DFT results

monoclinic MoPdS4 (space group No. 14) was studied in GGA-PBEsol, where its ΔE_f equals -0.46 eV/atom. orthorhombic Cr5Fe (space group No. 65) was studied in PET-OMat-S (machine-learned potential), where its bulk elastic modulus equals 185 GPa. Within r²SCAN+D3(BJ), monoclinic C18Br2F10N2S2 (space group No. 14) (external pressure of 8 GPa) is found to have a computed E_g (direct) of 1.677 eV. Within SevenNet-0 (machine-learned potential), tetragonal K2CdH4 (space group No. 139) is found to have an elastic tensor component C44 of 14.77 GPa, a Poisson's ratio from the Hill-averaged bulk and shear moduli of 0.250, a longitudinal sound velocity v_l (polycrystalline) of 3.676 km s⁻¹, a speed of sound (shear waves, polycrystal) of 2.121 km s⁻¹ and an elastic Debye temperature θ_D of 275.8 K.